Computed values

| Crystal | Space group | System | Functional | Compression modulus [GPa] |
|---|---|---|---|---|
| LaHg₂Cd | Fm3̄m, No. 225 | with the lattice vectors of LaHg₂Tl | LDA | 57 |
| Mn₂CoPtNi₂ | P4mm, No. 99 | - | PET-OMat-S (machine-learned potential) | 188 |
| RuCo₂CuRh₂Al₆ | Pmm2, No. 25 | - | PET-OMat-S (machine-learned potential) | 170 |
| Pd8Tl | I4/mmm | - | MACE-MPA-0 (machine-learned potential) | 136 |
| Mg₄CdSe₂Te₃ | R3m, No. 160 | - | PET-OMat-S (machine-learned potential) | 37 |
| TaMo6 | Fmmm | - | EAM (force field) | 254 |
| Ca₃Ta₂O₃Te₄ | P6₃, No. 173 | - | PBEsol | 54 |
| Hg₃STe₂ | Imm2, No. 44 | - | Stillinger-Weber (force field) | 48 |
| NiAgPd2In2 | P3m1 | - | HSE06 | 129 |
| Hf₂V₂C₃N | R3̄m, No. 166 | - | r2SCAN | 272 |
| LaPdO₄ | P1̄, No. 2 | - | PET-OMat-S (machine-learned potential) | 88 |
| ZrTi₂S | Cmcm, No. 63 | - | PBEsol | 151 |